Calculated properties

compound & system & functional & remark & molecular ΔE$_{ads}$ (negative for binding) [eV] \\
\hline
amorphous Ta$_{2}$O$_{5}$ surface bearing 4.7 OH groups per nm² & bis(ethylcyclopentadienyl)ruthenium adsorbed on a full inhibitor layer of butylphosphonic acid (bound by BuPO3H2 + OH* → PC4H10O3* + H2O; 4.7 per nm²), less one molecule per cell,, 1.27 nm² periodic slab model & rev-vdW-DF2//r²SCAN+rVV10 & not checked against measurements; one patch of a glass that a learned potential made; the reference layer relaxed to a lower form; the slab has a lower form & -0.68 \\
clean Ru(0001) surface & tris(dimethylamino)silane adsorbed on a full inhibitor layer of aniline (bound by aniline → C6H6N* + ½ H2; 1.9 per nm²), 1.57 nm² periodic slab model & r²SCAN+rVV10 & not checked against measurements & -0.98 \\
TiN(111) surface with 1 ML of F at the lattice positions of the next N layer & (dimethylamino)trimethylsilane adsorbed, 0.93 nm² periodic slab model & r²SCAN+rVV10 & not checked against measurements & -0.51 \\
methylated a-SiO$_{2}$ (SiOCH model) with 2.8 Si-CH$_{3}$ and 1.4 OH per nm² & (tert-butyl)(dimethylamino)dimethylsilane adsorbed, 1.45 nm² periodic slab model & optB88-vdW//r²SCAN+rVV10 & not checked against measurements; one patch of a glass that a learned potential made; the slab may have a lower form & -1.06 \\
amorphous MoO$_{3}$ with an OH density of 4.1 nm⁻², as a model of native Mo oxide & MoCl5 adsorbed on a full inhibitor layer of ethanol (bound by EtOH + OH* → C2H5O* + H2O; 3.4 per nm²), less one molecule per cell,, 1.46 nm² periodic slab model & rev-vdW-DF2//r²SCAN+rVV10 & not checked against measurements; one patch of a glass that a learned potential made & -1.34 \\
N-bound MoF$_{5}$ fragment from the reaction of MoF$_{6}$ with surface N-H (byproduct HF) on amorphous Si$_{3}$N$_{4}$ having 4.3 NH$_{2}$ and 4.3 NH per nm² & H2 adsorbed, 1.16 nm² periodic slab model & rev-vdW-DF2//r²SCAN+rVV10 & not checked against measurements; one patch of a glass that a learned potential made; the precursor's own reaction is doubtful; the slab has a lower form & -0.09 \\
Si(100)-2×1:H, with a single H on every dimer atom & PCl3 adsorbed, 1.18 nm² periodic slab model & ωB97M-V//r²SCAN+rVV10 & not checked against measurements & -0.39 \\
Al$_{2}$O$_{3}$ (amorphous, 7.2 surface F per nm²) & aniline adsorbed, 1.11 nm² periodic slab model & ωB97M-V//r²SCAN+rVV10 & not checked against measurements; includes a rearrangement of the surface; one patch of a glass that a learned potential made; the slab has a lower form & -2.11 \\
bare W(110) & bis(cyclopentadienyl)dimethylhafnium adsorbed on a full inhibitor layer of acetylacetone (enol) (bound by Hacac → C5H7O2* + ½ H2; 2.7 per nm²), 1.48 nm² cell & optB88-vdW//r²SCAN+rVV10 & not checked against measurements & -0.80 \\
amorphous HfO$_{2}$ surface bearing 6.7 OH groups per nm² & tetrakis(dimethylamido)hafnium adsorbed on a full inhibitor layer of methanesulfonic acid (bound by MeSO3H + OH* → CH3SO3* + H2O; 4.2 per nm²), less one molecule per cell,, 1.19 nm² periodic slab model & ωB97M-V//r²SCAN+rVV10 & not checked against measurements; one patch of a glass that a learned potential made; the reference layer relaxed to a lower form & -1.01 \\
clean Pt(111) surface & Mo(CO)6 adsorbed, 1.07 nm² periodic slab model & RPBE//r²SCAN+rVV10 & not checked against measurements; a lower, reacted state exists; its electronic state is in doubt & -0.21 \\
bare Mo(110) & dicarbonyl(methylcyclopentadienyl)(nitrosyl)molybdenum adsorbed, 1.12 nm² cell & rev-vdW-DF2//r²SCAN+rVV10 & this method missed its lab check on desorption; the adsorbed molecule has a nearly broken bond & -6.15 \\
clean Cu(111) surface & tetrakis(dimethylamido)hafnium adsorbed on a full inhibitor layer of 1,2,4-triazole (bound by triazole → C2H2N3* + ½ H2; 5.4 per nm²), 1.48 nm² periodic slab model & rev-vdW-DF2//r²SCAN+rVV10 & not checked against measurements & -1.78 \\
a-Si$_{2}$N$_{2}$O (NH$_{2}$: 1.7 nm⁻², OH: 3.4 nm⁻², NH: 3.4 nm⁻²) & HfCl4 adsorbed on a full inhibitor layer of (dimethylamino)trimethylsilane (bound by SiMe3(NMe2) + H* → SiC3H9* + C2H7N; 2.5 per nm²), 1.18 nm² periodic slab model & optB88-vdW//r²SCAN+rVV10 & not checked against measurements; one patch of a glass that a learned potential made; the slab has a lower form & -0.56 \\
disordered RuO2 layer on Ru(0001), with 3.8 OH per nm² (a model of ruthenium's native oxide) & MoCl5 adsorbed, 1.57 nm² cell & rev-vdW-DF2//r²SCAN+rVV10 & not checked against measurements; includes a change of the surface's moments; includes a rearrangement of the surface; its electronic state is in doubt; one patch of a glass that a learned potential made & -2.16 \\